Computed values

With HSE06 on r2SCAN geometries, we obtain for a Ga atom (bonded to 4 O and 1 H; to 4 O without the defect; 1.57 Å from the defect) at an O vacancy holding one H (charge +1; as H on metal; the missing O was bonded to 3 Ga; nearest metals Ga at 1.6 Å, Ga at 1.9 Å, Ga at 2.3 Å, Ga at 3.2 Å and Ga at 3.6 Å) in a-GaZnO (Ga:Zn = 5:1) (remark: such values missed their lab check; a learned potential made the glass; includes a lasting rearrangement of the glass) a nuclear quadrupole coupling constant C_Q of ⁷¹Ga of -26.4 MHz.

With PBEsol with a finer k-mesh on r2SCAN+rVV10 geometries, we obtain for a short-circuited metal-ferroelectric-metal capacitor with (001)-oriented Pca21 ZrO₂ and RhAl(110) electrodes (single-domain slab with 8 cation planes, RhAl in the CsCl structure strained to fit it, atomically abrupt interfaces, polarization measured from the cubic fluorite structure) (remark: the same calculation in HSE06 missed its lab check) an EC − EF at the interface that the polarisation points towards of 1.74 eV.

With r²SCAN, we obtain for a Ga atom (neighbours O at 1.83, 1.85 and 1.86 Å; nearest metal Zn at 2.70 Å; 1.56 Å from the defect) with the most spin in its sphere at an O vacancy with one H 3.4 Å away (charge 0; as H on metal; the missing O was bonded to 1 Ga and 3 Zn; the metals nearest to the vacant site are Ga at 1.6 Å, Zn at 1.9 Å, Zn at 2.4 Å, Zn at 2.5 Å and Zn at 3.3 Å) in a-GaZnO (Ga:Zn = 1:5) (remark: not checked against measurements; a learned potential made the glass; the structure isn't a minimum in HSE06; this method's Ga and In couplings were 30 to 70% too small in two measured radicals; the isotropic part lacks core polarization; this form is never the stable one in HSE06) a Fermi contact term of the ⁶⁹Ga nucleus of 1217 MHz, a ⁶⁹Ga hyperfine tensor principal component with the smallest absolute value of 1145 MHz, an intermediate-magnitude principal component of the gallium-69 hyperfine interaction of 1149 MHz and a principal ⁶⁹Ga hyperfine coupling constant of largest magnitude of 1358 MHz.

With ωB97M(2) with measured sublimation enthalpies, we obtain for the reaction Pt(MeCp)(CH3)3(g) + (CH3)3CNH2(g) → Pt(s) + CH3C(CH2)NH2(g) + 5 C2H4(g) (remark: the same calculation in ωB97M-V missed its lab check) a change in enthalpy on reaction, ΔH, at 298 K of 2.53 eV.